| compound | symmetry | system | theory | remark | result |
|---|---|---|---|---|---|
| RuCo₃Ag | R3m | at 8 GPa | rSCAN | - | magnetic moment per atom 1.28 μB/atom |
| Mg₇Se₆Te | R3m | - | SevenNet-l3i5 (machine-learned potential) | - | bulk elastic modulus 42 GPa |
| WNbO₄ | I4₁md | on the lattice of WVO4 | DFT (r2SCAN) | - | electronic DOS in a window of about ±0.4 eV centered on the Fermi energy 0.284 states/eV per atom |
| SrMg6Zn4 | P-6m2 | - | DFT-LDA | - | electronic DOS in a window of about ±0.4 eV centered on the Fermi energy 0.390 states/eV per atom |
| NbHfSTe3 | P3m1 | - | optB88-vdW | doubtful: it includes the strain energy of another functional's geometry | ΔHf -0.77 eV per atom |
| InAl2N2As | P3m1 | - | DFT (r2SCAN) | - | electronic DOS in a window of about ±0.4 eV centered on the Fermi energy 0.175 states/eV per atom |
| RaCrS₂ | P4/nmm | - | hybrid DFT (HSE06) | doubtful: it includes the strain energy of another functional's geometry | ΔHf -1.57 eV per atom |
| NbW₄V₅ | P4/mmm | on the lattice of NbW4Mo5 | DFT (PBEsol) | - | electronic DOS in a window of about ±0.2 eV centered on the Fermi energy 1.105 states/eV per atom |
| CaSiF6 | R-3 | +2% uniaxial strain along [0001] | HSE06+BSE | - | exciton binding energy (lowest direct state) 2.205 eV; energy of the first bright exciton 8.188 eV; optical reflectivity at a wavelength of 589 nm 2.921 %; RI at 589 nm 1.412; RI at 193 nm 1.580; imaginary refractive index (193 nm) 0.000 |
| tetrataenite (FeNi) | - | -1.2% uniaxial strain along [001] | DFT (r2SCAN) | - | theoretical band gap Eg 0.00 eV |
| Ca₂WSeO₈ | P2/c | - | DFT (PBEsol) | - | electron effective mass m* 1.07 m_0 |
| C₁₈H₁₀F₆ | P1̄ | at 4 GPa | r²SCAN+D3(BJ) | - | theoretical minimum direct band gap 1.011 eV |